When an O vacancy near the interface of amorphous SiO2 on β-Ga2O3(-201) (6.1 Å into the β-Ga2O3 from interface 2, at a site bonded to 4 Ga) is calculated with HSE06 hybrid DFT (remark: one site in one model; a metastable level; not converged with the cell's size; an unsure charge correction; this method missed its lab check; includes rebonding), the vertical level above valence band of β-Ga2O3 (charge +1 to +2) is 1.08 eV, the relaxation energy after the vertical transition (charge +1 to +2) is 2.43 eV and the mass-weighted displacement ΔQ between the charge states (+2/+1) is 16.3 amu^½ Å.